Al3Ta (space group I4/mmm), aluminum self-interstitial, D0_22 structure by PBEsol + transition-state theory with r2SCAN vibrations (remark: the same calculation in r2SCAN missed its lab check on diffusion in compounds) => log10 of the defect's own diffusion coefficient in cm²/s at 300 °C (in the basal plane) -11.5
4H-SiC (space group P63mc), Fe on Si's site, 4H polytype, charge +1, spin 3/2, on the hexagonal site of Si, about C3v symmetry, nucleus: C with 3 Si at 1.89 to 1.91 Å and 1 Fe at 1.95 Å, 1.95 Å from the atom with the most spin, mean of 3 alike by r2SCAN on HSE06 geometries (remark: the ground state is unsure) => net spin on the atom (in its Voronoi cell) -0.061 electrons
adsorption structure of NH3 on bare, non-hydroxylated α-Al2O3(1-102), molecular adsorption, coverage 0.82 nm⁻² by ωB97M-V//r2SCAN+rVV10 => adsorption energy (negative if bound) -1.72 eV
AlN(0001) with every outermost Al singly capped (NH2:NH3 = 3:1), following NH2 → Cl ligand exchange at 9.0 nm⁻², reaction NH2(surface) + HCl(g) → Cl(surface) + NH3(g), cell area 1.00 nm² by HSE06//r2SCAN+rVV10 (remark: not checked against measurements; the polar slab has an unscreened field) => mean reaction energy (from zero up to this coverage) -0.70 eV, mean reaction energy (from 6.0 per nm² up to this coverage) -0.27 eV
F-covered Cu(100) (1.0 F atoms per nm² on the terrace), etch step *CuF + *F → CuF2(g) (the Cu is an adatom, and takes F from the terrace), cell area 1.01 nm² by r2SCAN+rVV10 (remark: the open-shell product is less sure) => zero-point correction to the reaction energy (to the separated products) -0.02 eV
CCCCC adsorbed on CsCl-type RuSi(110) with Ru/Si termination by rev-vdW-DF2 => shortest bond from adsorbate C to surface Si 1.81 Å, shortest bond from adsorbate C to surface Ru 2.14 Å, longest C-C bond length within the adsorbate 1.33 Å
reaction AlH2(Cp)* → AlH2* + (Cp)* on Al-terminated θ-CuAl2(001) by rev-vdW-DF2 (remark: this method puts whole depositions too far uphill) => reaction energy (each species adsorbed separately) -0.16 eV
adsorbate-free monoclinic WO3(001) surface, ordered monolayer of the thiol C2H6S (R-SH → RS* + H*, R = ethyl, H* on a surface anion), molecules packed at 3.69 per nm², 2 to a cell by r2SCAN+rVV10 on rev-vdW-DF2 geometries (remark: this kind of calculation missed its lab check; such changes were mostly too negative; protons moved, so the layer isn't quite the equation's product) => change in work function on coating (the step in the vacuum level, with no band bending) -1.98 eV
a-InGaZnO (In:Ga:Zn = 1:1:2), O atom (of those within 4 Å) whose 1s level changes most at interstitial H (charge -1) by r2SCAN ΔSCF (remark: not checked against measurements; a learned potential made the glass; some sites include a lasting rearrangement of the glass; most sites probably have a lower form) => scatter (1σ) of the core-level O 1s binding-energy shift (over 21 sites) 0.34 eV
H-covered Si(100) at 13.5 H atoms/nm², starting from the clean p(2×2) buckled-dimer surface, reaction 1/2 H2(g) → H(surface), cell area 1.18 nm² by rev-vdW-DF2//r2SCAN+rVV10 (remark: r2SCAN+rVV10 missed its lab check on metals; a rebuilt layer, which a real surface needn't reach) => mean reaction energy (from zero up to this coverage) -0.48 eV, mean reaction energy (from 10.2 per nm² up to this coverage) 0.07 eV
two-HF pathway for Ge–O cleavage in the Ge(OH)3-OGe(OH)3 model of GeO2 in aqueous solution, 3 additional explicit water molecules, 1 M preassociated etchant, associative pathway by PBE0-D3(BJ)/SMD//B3LYP-D4 (remark: this method missed its lab check) => Gibbs energy barrier at 25 °C (largest rise from the reactants or any minimum reached first) 35.2 kJ/mol, log10 of the Eyring rate per bond in s⁻¹ (25 °C, 1 mol/L of preassociated etchant) 6.6
W (space group Im-3m), free-standing 0.6 nm diameter [110] nanowire, 8 atoms per repeat by RPBE on rescaled r2SCAN geometries => density of states at the Fermi level 1.36 states/(eV atom)